Calculated properties

crystal; symmetry; system; theory; excess volume of the cell with one added Mn atom over the pristine cell [Å3]; M_tot(host cell + one Mn atom) − M_tot(host cell) [μB]
Ba2Y2O5; C2/m; interstitial Mn; r²SCAN; 62.0; 3